GeZr2, thin film exposing the (100) face, approx. thickness 8 Å, Sn instead of the outermost Ge by GGA-PBEsol => mean distance to the nearest neighbour 2.811 Å, height between the outermost atoms 7.019 Å, distance from a replaced site to the nearest atom of the rest of the film 2.921 Å